First-principles data

| Formula | Space group | Functional | Computed band gap [eV] |
|---|---|---|---|
| lead zinc sulfide Pb3ZnS4 | P4/mmm, tetragonal | r2SCAN+SOC | 0.0 |